{"formula": "calcium dioxide", "sg": "No. 33", "xc": "DD-r2SCANH", "calculated band gap [eV]": 7.4}
{"formula": "CsNa2Bi", "sg": "No. 225", "xc": "PBEsol", "volume [Å³ per atom]": 34}
{"formula": "MoRh8", "sg": "No. 139", "case": "-3% biaxial strain in the (001) plane", "xc": "GFN1-xTB (tight binding)", "volume [Å³ per atom]": 14}
{"formula": "Ag2IrI6", "sg": "No. 148", "xc": "LDA", "calculated band gap [eV]": 0.0}